compound & space group & case & functional & result \\
\hline
Al7BN8 & Cm & As interstitial, an ordered alloy & DD-RSH-CAM & d_min(As–B), q = -3 1.93 Å \\
B4C & Cm & As on C's site, on the 2a site with 6 B neighbours at a mean 1.74 Å & DD-RSH-CAM & d_min(As–B), q = +1 1.87 Å; off-center distance of the As dopant, charge state +1 0.18 Å; d_min(As–B), q = -1 1.91 Å; off-center distance of the As dopant, charge state -1 0.29 Å \\